Calculated properties

crystal, space group, case, functional, remark, result, expt.
LaHAt2, R3m, -, vdW-DF2, -, "calculated direct gap Eg,dir 2.541 eV", -
Ga3BP2Sb2, Cm, [100]–[010] shear strain: +3%, DFT-PBEsol, -, calculated band gap 0.0 eV, -
MgZrPdCd, F-43m, -, DFT-PBEsol, without LO-TO splitting, ω_max(Γ) 244 cm⁻¹, -
cinnabar (HgS), P3_221, [1-100]–[11-20] shear strain: +4.5%, GW (G₀W₀@r2SCAN), -, calculated band gap 2.7 eV, "unstrained HgS (hexagonal, P3121): band gap = 2.0 eV (300 K)"